a nonpolar o-phase (Pbcn) Hf₀.₅Zr₀.₅O₂ (010) film with 6 layers of metal ions and vacuum on both sides (indexed on a 4.9 × 5.7 × 5.2 Å cell, Hf and Zr in alternate planes, with 2 H2O taken up on each face per 26 Å² cell) was studied in HSE06 on r2SCAN+rVV10 geometries (remark: not checked against measurements; it may have no barrier to the lower form; sensitive to the arrangement of H; only metastable; the k-mesh can miss a band edge), where its electron affinity (EA) from the bulk conduction band minimum, higher-vacuum-level face equals 1.31 eV and its depth of the bulk conduction band minimum below vacuum on the lower-vacuum-level side equals 0.73 eV.
an antipolar Pbca HfO₂ (100) slab in vacuum (6 cation layers) (indexed on a 10.0 × 5.2 × 5.0 Å cell, 1×2 cell, bare) was studied in r2SCAN+rVV10 (remark: not checked against measurements; the k-mesh can miss a band edge), where its average bulk-based EA of the two surfaces equals 3.04 eV.
Within HSE06 on r2SCAN+rVV10 geometries, a free-standing ZrO₂ slab (parent phase: polar orthorhombic Pca21, orientation: (010), cation layers: 3) (polar axis c, bare) (remark: not checked against measurements; it may have no barrier to the lower form; only metastable; the k-mesh can miss a band edge) is found to have an electron affinity (EA) from the bulk conduction band minimum, higher-vacuum-level face of 3.07 eV and a depth of the bulk conduction band minimum below vacuum on the lower-vacuum-level side of 2.72 eV.
an unsupported (110) nanosheet of 16 cation layers taken from cubic rock-salt AlN (Fm-3m) (bare) was studied in one-shot HSE06 on r2SCAN+rVV10 orbitals and geometries (remark: not checked against measurements; the k-mesh can miss a band edge), where its average bulk-based EA of the two surfaces equals 0.13 eV.